Simulation summary

1. MgAsP (C222), 2 + 2 superlattice: SG4 Debye temperature ΘD from the average sound velocity 265.4 K
2. HfZrNi2Si2Ge2 (Pmm2), 1 + 1 superlattice: MACE-MPA-0 (machine-learned potential) Debye temperature ΘD from the average sound velocity 418.6 K
3. Ti₄Zn₂ON (Amm2), 1 + 1 superlattice: SevenNet-0 (machine-learned potential) Debye temperature ΘD from the average sound velocity 462.9 K